Simulation summary

MgZnAsI (No. 166)
functional: HSE06+D3
computed direct band gap: 1.972 eV

NiAg2In (No. 139), constrained to the AuAg2In lattice
functional: DFT-HSE06
computed band gap: 0.00 eV

ordered ZnS0.5Te0.5 (No. 156), under uniaxial strain of +2% in the [11-20] direction
functional: DFT-PBEsol
remark: without LO-TO splitting
top zone-centre optical mode: 322 cm^-1

ordered Mg0.5Zn0.5S (No. 8)
functional: DFT-PBEsol
formation energy from the elements: -1.11 eV per atom

fluorite-type SiO2 (Fm-3m)
functional: PET-OMAD-S (machine-learned potential)
relative energy E_rel (reference: P41212 structure): 1126 meV/atom

CaCl4 (No. 2)
functional: DFT-PBEsol
volume: 25.8 Å^3/atom

Sr2MgZnN (No. 123)
functional: DFT-PBEsol
K_0: 46 GPa

Zr4N3O (No. 65)
functional: MACE-MPA-0 (machine-learned potential)
arithmetic mean of the Voigt and Reuss shear moduli: 101.5 GPa
polycrystalline Young's modulus (Hill): 266.0 GPa
ν (Hill average): 0.311
polycrystalline longitudinal sound velocity: 7.234 km/s
polycrystalline transverse sound velocity: 3.788 km/s
Debye temperature from elastic constants: 544.8 K

Al4SiGe3P4 (No. 8), -1% (001) biaxial strain
functional: MVS
computed band gap: 1.15 eV

BeGePAs (I212121)
functional: DFT-PBEsol
polycrystalline transverse sound velocity: 3.733 km/s
Debye temperature from elastic constants: 465.5 K

AgAl3As2Te2 (No. 115)
functional: PBEsol+D3(BJ)
remark: doubtful
harmonic mean of the directional hole effective masses: 0.582 m0

Ca2Cd3Se4Te (Cm), +0.75% uniaxial strain along [100]
functional: DFT-HSE06
computed band gap: 1.36 eV

TiWPtAl5 (No. 25)
functional: AM05
volume: 15.0 Å^3/atom

CuAuZnGeSe4 (No. 82), constrained to the CuAuZnGeS4 lattice
functional: DFT-PBEsol
remark: doubtful: the gap is so narrow that the bands may be crossed or inverted
computed direct band gap: 0.081 eV

Ag2Sn3 (No. 164)
functional: rev-vdW-DF2
remark: without LO-TO splitting
top zone-centre optical mode: 116 cm^-1

CoVO3 (No. 63)
functional: DFT-r2SCAN
volume: 13.9 Å^3/atom